First-principles data

NaCl-type ScSe, (110) surface plane, thickness t = 21.0 Å by r²SCAN → E_surf 0.88 J m-2
Pd8Si2P (C2/m), (110) surface plane, thickness t = 11.6 Å by PBEsol → E_surf 1.77 J m-2
Sb4Te3 (R-3m), (11-20) surface plane, thickness t = 8.6 Å by BEEF-vdW → E_surf 0.39 J m-2
TiRh3 (P63/mmc), (10-11) surface plane, thickness t = 9.5 Å by rev-vdW-DF2 (remark: doubtful: it includes the strain energy of another functional's geometry) → E_surf 2.74 J m-2
SrH4N2 (I41/amd), (001) surface plane, thickness t = 10.9 Å by PBEsol → E_surf 0.37 J m-2
orthorhombic perovskite CaZrO3, (001) surface plane, thickness t = 11.1 Å by HSE03 (remark: doubtful: it includes the strain energy of another functional's geometry) → E_surf 1.20 J m-2
Sc6AsS5 (C2/m), (010) surface plane, thickness t = 5.5 Å by r2SCAN+rVV10 (remark: doubtful: it includes the strain energy of another functional's geometry) → E_surf 1.31 J m-2
Mg4ZnIn5 (P4/mmm), (110) surface plane, thickness t = 8.9 Å by PET-OMat-S (machine-learned potential) → E_surf 0.45 J m-2
MnNi2Zn (Fm-3m), (110) surface plane, thickness t = 6.0 Å by HSE06 (remark: doubtful: it includes the strain energy of another functional's geometry) → E_surf 1.76 J m-2
Pb4SSe2Te (R3m), (11-20) surface, 4.3 Å film by PET-OMat-S (machine-learned potential) → E_surf 0.17 J m-2
V3Mo2Rh (P4/mmm), (110) surface, 4.3 Å film by LDA (remark: doubtful: it includes the strain energy of another functional's geometry) → E_surf 3.01 J m-2
CdHgS2 (R-3m), (10-10) surface plane, thickness t = 7.1 Å by PBEsol → E_surf 0.21 J m-2